Calculated properties

r²SCAN predicts that H_P in ordered In0.5Al0.5P in P-4m2, no. 115 has a number of unpaired spins in charge state +2 of 0.0, a number of unpaired spins in charge state 0 of 0.0, a number of unpaired spins in charge state -1 of 1, a number of unpaired spins in charge state -2 of 0.0 and a m_loc(H), q = -1, PAW-sphere projection of -0.01 μ_B. r²SCAN+rVV10 gives Co on Ge's site in cristobalite-like GeSe2 in I-42d a number of unpaired spins in charge state -2 of 3 and a m_loc(Co), q = -2, PAW-sphere projection of 2.32 μ_B. r²SCAN+rVV10 predicts that Mn_Al in ordered AlSb0.5As0.5 in P-4m2, no. 115 (ordered alloy) has a number of unpaired spins in charge state 0 of 4, a number of unpaired spins in charge state -1 of 5, a m_loc(Mn), q = 0, PAW-sphere projection of 4.09 μ_B and a m_loc(Mn), q = -1, PAW-sphere projection of 4.25 μ_B. r²SCAN gives Re on Al's site in MgAl2O4 spinel in Fd-3m (remark: the spin is unsure) a number of unpaired spins in charge state +4 of 0.0, a number of unpaired spins in charge state +3 of 1, a number of unpaired spins in charge state +2 of 2, a number of unpaired spins in charge state +1 of 3, a number of unpaired spins in charge state 0 of 2 and a number of unpaired spins in charge state -1 of 1.